First-principles data

| Formula | Symmetry | System | Method | Remark | Result | measured |
|---|---|---|---|---|---|---|
| (AsBr3)2(As4O4Se2) | C2, no. 5 | - | HSE06 | - | calculated smallest direct band-gap energy E_g,dir 3.36 eV | - |
| InSeF | P3m1 | - | r²SCAN+rVV10 | - | volume 20.4 Å3/atom | - |
| ScVF6 | Fm-3m, no. 225 | - | r²SCAN+U | - | formation enthalpy -3.73 eV/atom | - |
| Mn3Cu4Be2Bi | P4/nmm, no. 129 | - | r²SCAN+rVV10 | - | volume 13.8 Å3/atom | - |
| Gd2ZnS4 | Pc, no. 7 | - | PBE | - | largest atomic magnetic moment 6.88 μB; μ_0M_s 0.00 T; E(lowest non-FM order) − E(FM) -3 meV per magnetic atom | - |
| CdRh2Se4 | Fd-3m, no. 227 | - | r2SCAN | - | total magnetic moment per atom 0.00 μB per atom | - |
| Gd2Mn2I | Cmcm | - | r²SCAN+rVV10 | - | K_0 43 GPa | - |
| CaBe2P2 | P-3m1, no. 164 | - | r2SCAN | - | volume 16.0 Å3/atom | - |
| BaGdAuSe3 | Cmcm | - | PBE | - | formation enthalpy -1.53 eV/atom | - |
| Na4CuMn5O10 | C2/m, no. 12 | - | r2SCAN | - | volume 10.9 Å3/atom | - |
| Rb3PtH5 | P4/mbm | - | r2SCAN | - | volume 19.8 Å3/atom | - |
| CdAs2Te4 | R-3m, no. 166 | - | r2SCAN | - | density 6.28 g/cm^3; energy relative to competing phases 72 meV per atom; cohesive energy 2.36 eV/atom | - |
| CoNbCl6 | R-3, no. 148 | - | r²SCAN+U | the magnetic order is undecided | largest atomic magnetic moment 2.63 μB; μ_0M_s 0.00 T | - |
| inverse spinel NiMn2O4 | P4122, no. 91 | - | HSE06 | - | total magnetic moment per atom 0.86 μB per atom | NiMn2O4 (Fd-3m): saturation moment per atom 0.0943 μB (cation distribution parameter y = 0.80) |
| NiCo2TiO5 | P1, no. 1 | - | r²SCAN+U | - | formation enthalpy -1.85 eV/atom | - |
| CeFe2B2C | I4/mmm, no. 139 | - | r2SCAN | - | largest atomic magnetic moment 2.27 μB; μ_0M_s 0.00 T; magnitude of the spin polarisation of the Fermi-level density of states 0.0 % | - |
| Co3PtN | P3m1, no. 156 | - | r2SCAN | - | formation enthalpy 0.14 eV/atom | - |
| BaC2O5 | P2/c, no. 13 | - | r2SCAN | - | volume 14.2 Å3/atom | - |
| Ti2Sn3 | Cmce | - | r2SCAN | - | total magnetic moment per atom 0.00 μB per atom | - |
| V2P | P-62m | - | r2SCAN | - | shear modulus of elasticity 108 GPa; modulus of elasticity 279 GPa | - |
| Ni2NbSn | Fm-3m | - | r2SCAN | - | density 9.40 g/cm^3; cohesive energy 4.95 eV/atom; density of states at the Fermi level 0.51 per eV per atom | density 9.34 g/cm³ (AlCu2Mn type, powder, X-ray density) |
| stannite-type Cu2ZnSnSe4 | - | - | HSE06 | - | calculated smallest direct band-gap energy E_g,dir 0.64 eV | Cu2ZnSnSe4 (I-4): band gap 1.0 eV (direct) |
| Tm3Pt4Ge4 | Immm, no. 71 | - | PBE | - | formation enthalpy -0.96 eV/atom | - |
| MoKrCl3 | P63/mmc, no. 194 | - | HSE06 | - | total magnetic moment per atom 0.00 μB per atom | - |
| TaMn4GaAl2 | I4/mmm, no. 139 | - | r2SCAN | - | calculated energy band gap 0.00 eV | - |
| Sr3LaP3 | Cc, no. 9 | temperature: 300, doping: 20 | r²SCAN's bands with HSE06's correction to the gap (with spin-orbit coupling) | - | calculated CBM − VBM energy difference with spin-orbit interaction (negative for overlap) 1.75 eV | - |
| VMn | Cmmm, no. 65 | - | r2SCAN | - | total magnetic moment per atom 0.00 μB per atom | - |
| Pr3Sm2Au4 | P63/mcm | - | r2SCAN | - | K_0 63 GPa | - |
| Se2O4 | P-1, no. 2 | - | r²SCAN+D4 | - | total magnetic moment per atom 0.00 μB per atom | - |
| LiBeBO3 | P-1, no. 2 | - | r2SCAN | - | total magnetic moment per atom 0.00 μB per atom | - |
| TlPbF3 | R3c, no. 161 | - | PBE0 | - | total magnetic moment per atom 0.00 μB per atom | - |
| Ba3Co3O8 | P21/m, no. 11 | - | HSE06 | - | E_g (HSE06) 2.32 eV | - |